Computed values

At the DFT-r2SCAN level, Ca₂Rh₃Cu₂B₄ [Fmmm, no. 69] shows a crystal density of 6.371 g/cm3, a mean distance to the closest neighbouring atom of 2.258 Å, a lattice parameter a of 5.425 Å, a unit-cell edge length b of 9.652 Å, a c lattice constant of 11.13 Å and an average Cu-site bond length (4 nearest neighbors) of 2.079 Å. According to DFT-r2SCAN, MgCd2ZnSe4 [Amm2] has a crystal density of 4.924 g/cm3, a mean distance to the closest neighbouring atom of 2.535 Å, a lattice parameter a of 4.214 Å, a unit-cell edge length b of 8.441 Å, a c lattice constant of 11.95 Å and an average Se-site bond length (4 nearest neighbors) of 2.586 Å. According to DFT-r2SCAN, Cu₂HgSiSe₄ [I4̄2m, no. 121] has a crystal density of 6.192 g/cm3, a mean distance to the closest neighbouring atom of 2.381 Å, a lattice parameter a of 5.754 Å, a c lattice constant of 10.88 Å and a Se–neighbour distance averaged over the 4 closest atoms of 2.456 Å. Experimentally, Cu2HgSiSe4 (wurtz-stannite, Pmn21) has a density of 6.248 g/cm³ (300 K, X-ray). According to DFT-r2SCAN, NbTa₂ [Fd3̄m, no. 227] has a crystal density of 13.38 g/cm3, a mean distance to the closest neighbouring atom of 2.869 Å, a lattice parameter a of 7.672 Å and an average Nb-site bond length (16 nearest neighbors) of 3.216 Å.